[rev-vdW-DF2] solid W(iPr-amd)(C3H7N)Cl3 (C3H7N has SMILES CC(C)[N-2]), type: molecular crystal, space group: P21/c, Z (primitive): 8, model: ordered (actual crystal disordered): density = 1.844 g/cc, unit-cell length along the unique axis = 13.632 Å
[ωB97X-D3(BJ)] transition state of the gas-phase ligand exchange Co(acac)2 + BCl3 → Co(acac)Cl + BCl2OC(CH3)(CHC(CH3)(O)), quartet path, step 2 of 2; acac: acetylacetonate: separation of the boron and oxygen atoms between which the reaction forms a bond = 1.37 Å, MBO(B–O) for the bond formed during the reaction = 1.26
[BEEF-vdW on rescaled rev-vdW-DF2 geometries] inward diffusion of N at the Al-terminated Al3Ti(110) surface, the most weakly bound atom of an adsorbed layer of 10.0 N atoms/nm² (7 per cell), with the others left on the surface, from its most stable site on the surface to that up to 2.15 Å deep (remark: not checked against measurements; the layer reconstructs the surface, and other reconstructions may be lower; metastable, as a structure with a displaced host atom lies over 1 eV lower; the highest saddle may be that of a move along the surface; the saddle leads to a state with a displaced host atom; not the effective barrier, as the route passes a lower minimum that would trap the atom): ETS − EIS without zero-point energy = 0.20 eV
[r2SCAN+rVV10] hydroxylated α-cristobalite SiO2(101) (single silanols, 4.9 OH/nm²), reaction O-SiMeCl2* + NH3 → O-SiMeCl(NH2)* + HCl (co-reactant's ligand exchange; following O-H* + SiMeCl3 → O-SiMeCl2* + HCl; the grafted Si is bonded to one O of the surface), computational cell spanning 1.63 nm^2: new Si-N bond length in the product = 1.72 Å, new H-O bond length in the product = 0.99 Å
[RPBE//rev-vdW-DF2] CH3N(CH2)NH* → CH3N(CH)NH* + H* on Pt(111) (remark: not checked against measurements): reaction energy with each species adsorbed separately = -0.27 eV
[LDA on r2SCAN+rVV10 geometries] a free-standing (111) film of 6 cation layers cut from monoclinic (P21/c) HfO2, bare, doped with 1 Al for Hf and 1 interstitial H per 49 Å² cell, dopants in the outermost cation layer (remark: the same calculation in r2SCAN+rVV10 missed its lab check): ΔE_seg vs. mid-slab site (< 0 if segregation is favored) = -1.005 eV per Al
[DD-PBE0 on HSE06 geometries] rutile GeO2 in P42/mnm, Cr on Ge's site, charge -1, spin 3/2, about D2h symmetry, nucleus: Ge with 6 O at 1.84 to 1.92 Å, 3.43 Å from the atom with the most spin, mean of 4 alike (remark: the isotropic part lacks core polarization): a_iso(⁷³Ge) = -1.09 MHz, uniaxial part (A∥ − A_iso)/2 of the Ge-73 hyperfine tensor = -0.10 MHz
[HSE06] ordered In0.25Al0.75P in #215, Ta atom occupying an Al lattice site (Ta_{Al}), atomically ordered alloy: highest stable charge state = 2 e, minimum stable charge q_min = 0.00 e